DFT results

Compound; Symmetry; Functional; Remark; Energy of mixing ΔE_mix (reference states: InAu2Sb and InAu2Bi, both in space group Pm) [meV per atom]
triclinic indium gold bismuth antimonide In3Au6Bi2Sb; No. 1; DFT-PBEsol; doubtful: the cell and its end members may not have kept one structure; 3.183